{"compound": "clean W(110)", "system": "reaction MoCl5 → MoCl4* + Cl* at a full inhibitor layer of 1-hexene (bound by BuCHCH2 → C6H11* + ½ H2; 3.4 per nm²), 1.48 nm² cell, gas at 10 Pa", "method": "transition-state theory on optB88-vdW//r²SCAN+rVV10", "remark": "not checked against measurements; from a constrained structure, not a true saddle; the adsorbed precursor is ionized, so this holds only at about one per cell; the inhibitors move aside, over an unknown barrier; the rate leaves out the wait in a deeper state, so may be far too fast; the top may be a constrained point on the way into the layer; with estimated vibrations", "Arrhenius activation energy at 400 °C, relative to the adsorbed state [eV]": 0.93, "decadic logarithm of the rate coefficient in s⁻¹ for reaction out of the adsorbed state at 400 °C": 5.2}
{"compound": "amorphous SiO2 with 4.1×10¹⁴ OH/cm²", "system": "reaction O-H* + HfCl4 → O-HfCl3* + HCl at a full inhibitor layer of 1,3-dimethylimidazol-2-ylidene (bound by IMe + H* → C5H9N2*; 0.7 per nm²), 1.45 nm² cell, gas at 10 Pa", "method": "transition-state theory on r²SCAN+rVV10", "remark": "not checked against measurements; one patch of a glass that a learned potential made; the slab has a lower form; with estimated vibrations", "Arrhenius activation energy at 250 °C, relative to the adsorbed state [eV]": 0.83, "log10 of the first-order pre-exponential factor for reaction of the adsorbed species in s⁻¹ at 250 °C": 13.1, "decadic logarithm of the rate coefficient in s⁻¹ for reaction out of the adsorbed state at 250 °C": 5.1, "lg(k_rev/s⁻¹), T = 250 °C": 9.7, "E_a,des of the gaseous product at 250 °C (Arrhenius) [eV]": 0.31, "log10 of the attempt frequency for desorption of the volatile product in s⁻¹ at 250 °C": 15.6}
{"compound": "clean Mo(110)", "system": "reaction MoCl5 → MoCl4* + Cl* at a full inhibitor layer of pentanenitrile (bound by BuCN → C5H8N* + ½ H2; 2.6 per nm²), less one molecule per cell,, 1.54 nm² cell, gas at 10 Pa", "method": "transition-state theory on rev-vdW-DF2//r²SCAN+rVV10", "remark": "not checked against measurements; with estimated vibrations", "Arrhenius activation energy at 400 °C, relative to the adsorbed state [eV]": 0.24, "decadic logarithm of the rate coefficient in s⁻¹ for reaction out of the adsorbed state at 400 °C": 11.4, "lg(k_rev/s⁻¹), T = 400 °C": 10.4, "log10 of the forward rate per site in s⁻¹ at 400 °C, ignoring the reverse reaction": 4.1}
{"compound": "OH-terminated a-WO3 (4.1 OH/nm²) as a model for tungsten native oxide", "system": "reaction O-[C3H9Si]* + Hf(NMe2)4 → O-Hf(NMe2)3* + [C3H9Si]NMe2 (Hf(NMe2)4 = tetrakis(dimethylamido)hafnium) at a full inhibitor layer of (dimethylamino)trimethylsilane (bound by SiMe3(NMe2) + H* → SiC3H9* + C2H7N; 2.7 per nm²), 1.46 nm² cell, gas at 10 Pa", "method": "transition-state theory on r²SCAN+rVV10", "remark": "not checked against measurements; a lower path may exist; a surface atom is drawn up, over an unknown barrier; an unconfirmed saddle; one patch of a glass that a learned potential made; with estimated vibrations", "Arrhenius activation energy at 250 °C, relative to the adsorbed state [eV]": 2.53, "log10 of the first-order pre-exponential factor for reaction of the adsorbed species in s⁻¹ at 250 °C": 9.6, "decadic logarithm of the rate coefficient in s⁻¹ for reaction out of the adsorbed state at 250 °C": -14.8, "lg(k_rev/s⁻¹), T = 250 °C": 2.3, "log10 of the reaction probability per surface collision at 250 °C": -28.5}
{"compound": "amorphous TiO2 with 4.1×10¹⁴ OH/cm²", "system": "reaction Mo(cht)(CO)3 → Mo(cht)(CO)2* + CO (Mo(cht)(CO)3 = tricarbonyl(cycloheptatriene)molybdenum), 1.46 nm² cell, gas at 10 Pa", "method": "transition-state theory on HSE06-D3(BJ)//r²SCAN+rVV10", "remark": "r2SCAN+rVV10 missed its lab check on sticking probabilities; one patch of a glass that a learned potential made; with estimated vibrations", "Arrhenius activation energy at 250 °C, relative to the adsorbed state [eV]": 1.71, "decadic logarithm of the rate coefficient in s⁻¹ for reaction out of the adsorbed state at 250 °C": -3.8, "lg(k_rev/s⁻¹), T = 250 °C": 7.6, "log10 of the reaction probability per surface collision at 250 °C": -11.2}
{"compound": "bare Co(0001)", "system": "reaction Ru(tmm)(CO)3 → C7H5O3Ru* + H* (by C-H scission; Ru(tmm)(CO)3 = tricarbonyl(trimethylenemethane)ruthenium) at a full inhibitor layer of ethanol (bound by EtOH → C2H5O* + ½ H2; 5.4 per nm²), less one molecule per cell,, 1.47 nm² cell, gas at 10 Pa", "method": "transition-state theory on rev-vdW-DF2//r²SCAN+rVV10", "remark": "not checked against measurements; from a constrained structure, not a true saddle; the inhibitors move aside, over an unknown barrier; the reference layer relaxed to a lower form; the top may be a constrained point on the way into the layer; with estimated vibrations", "Arrhenius activation energy at 250 °C, relative to the adsorbed state [eV]": 0.91, "decadic logarithm of the rate coefficient in s⁻¹ for reaction out of the adsorbed state at 250 °C": 2.9, "lg(k_rev/s⁻¹), T = 250 °C": 8.6, "log10 of the reaction probability per surface collision at 250 °C": -11.8}
{"compound": "a-Si3N4 surface bearing 4.3 NH2 groups and 4.3 NH groups per nm²", "system": "reaction N-H* + Hf(OiPr)4 → N-Hf(OiPr)3* + iPrOH (Hf(OiPr)4 = tetraisopropoxohafnium) at a full inhibitor layer of acetic acid (bound by AcOH + NH2* → C2H3O2* + NH3; 4.3 per nm²), 1.16 nm² cell, gas at 10 Pa", "method": "transition-state theory on ωB97M-V//r²SCAN+rVV10", "remark": "not checked against measurements; crowded by its periodic images; its edge-sharing tetrahedra may be unusually reactive; one patch of a glass that a learned potential made; the slab has a lower form; with estimated vibrations", "Arrhenius activation energy at 250 °C, relative to the adsorbed state [eV]": 1.63, "decadic logarithm of the rate coefficient in s⁻¹ for reaction out of the adsorbed state at 250 °C": -2.6}
{"compound": "Cu2O(100) with 5.6 bridging OH per nm² (a model of copper's native oxide)", "system": "reaction [C6H6N]* + MoCl5 → Cl* + [C6H6N]MoCl4 at a full inhibitor layer of aniline (bound by aniline + OH* → C6H6N* + H2O; 4.2 per nm²), 1.43 nm² cell, gas at 10 Pa", "method": "transition-state theory on HSE06-D3(BJ)//r²SCAN+rVV10", "remark": "not checked against measurements; a surface atom is drawn up, over an unknown barrier; from a constrained structure, not a true saddle; its electronic state is in doubt; the adsorbed precursor is ionized, so this holds only at about one per cell; with estimated vibrations", "Arrhenius activation energy at 400 °C, relative to the adsorbed state [eV]": 2.17, "decadic logarithm of the rate coefficient in s⁻¹ for reaction out of the adsorbed state at 400 °C": -3.4}
{"compound": "amorphous Ta2O5 with 4.7×10¹⁴ OH/cm²", "system": "reaction O-H* + RuO4 → O-RuO3(OH)*, 1.27 nm² cell, gas at 10 Pa", "method": "transition-state theory on rev-vdW-DF2//r²SCAN+rVV10", "remark": "this method missed its lab check on sticking probabilities; a lower path may exist; one patch of a glass that a learned potential made; the slab has a lower form", "Arrhenius activation energy at 250 °C, relative to the adsorbed state [eV]": 1.28, "decadic logarithm of the rate coefficient in s⁻¹ for reaction out of the adsorbed state at 250 °C": -1.4, "lg(k_rev/s⁻¹), T = 250 °C": 10.2, "log10 of the forward rate per site in s⁻¹ at 250 °C, ignoring the reverse reaction": -8.8}
{"compound": "amorphous HfO2 with 6.7×10¹⁴ OH/cm²", "system": "reaction [C6H6N]* + HfCp2Cl2 → Cl* + [C6H6N]Hf(C5H5)2Cl (HfCp2Cl2 = dichlorobis(cyclopentadienyl)hafnium) at a full inhibitor layer of aniline (bound by aniline + OH* → C6H6N* + H2O; 4.2 per nm²), less one molecule per cell,, 1.19 nm² cell, gas at 10 Pa", "method": "transition-state theory on HSE06-D3(BJ)//r²SCAN+rVV10", "remark": "not checked against measurements; from a constrained structure, not a true saddle; one patch of a glass that a learned potential made; with estimated vibrations", "Arrhenius activation energy at 250 °C, relative to the adsorbed state [eV]": 2.21, "decadic logarithm of the rate coefficient in s⁻¹ for reaction out of the adsorbed state at 250 °C": -7.9, "lg(k_rev/s⁻¹), T = 250 °C": -8.4, "log10 of the reaction probability per surface collision at 250 °C": -16.7}
{"compound": "amorphous Al2O3 with 7.2×10¹⁴ OH/cm²", "system": "reaction [C4H9O3P]H* + Ru(EtCp)2 → [C4H9O3P]Ru(EtCp)* + EtCpH (Ru(EtCp)2 = bis(ethylcyclopentadienyl)ruthenium) at a full inhibitor layer of butylphosphonic acid (bound by BuPO3H2 + OH* → PC4H10O3* + H2O; 5.4 per nm²), 1.11 nm² cell, gas at 10 Pa", "method": "transition-state theory on optB88-vdW//r²SCAN+rVV10", "remark": "not checked against measurements; an unconfirmed saddle; one patch of a glass that a learned potential made; the reference layer relaxed to a lower form; the slab has a lower form; with estimated vibrations", "Arrhenius activation energy at 250 °C, relative to the adsorbed state [eV]": 3.31, "decadic logarithm of the rate coefficient in s⁻¹ for reaction out of the adsorbed state at 250 °C": -20.0, "lg(k_rev/s⁻¹), T = 250 °C": 7.6, "log10 of the reaction probability per surface collision at 250 °C": -29.8}
{"compound": "bare Ru(0001)", "system": "reaction [CHO2]* + HfCl4 → Cl* + [CHO2]HfCl3* at a full inhibitor layer of HCOOH (bound by HCOOH → CHO2* + ½ H2; 7.6 per nm²), 1.57 nm² cell, gas at 10 Pa", "method": "transition-state theory on rev-vdW-DF2//r²SCAN+rVV10", "remark": "not checked against measurements; from a constrained structure, not a true saddle; the top may be a constrained point on the way into the layer; with estimated vibrations", "Arrhenius activation energy at 250 °C, relative to the adsorbed state [eV]": 0.52, "decadic logarithm of the rate coefficient in s⁻¹ for reaction out of the adsorbed state at 250 °C": 8.1, "lg(k_rev/s⁻¹), T = 250 °C": 5.4, "log10 of the forward rate per site in s⁻¹ at 250 °C, ignoring the reverse reaction": 0.8}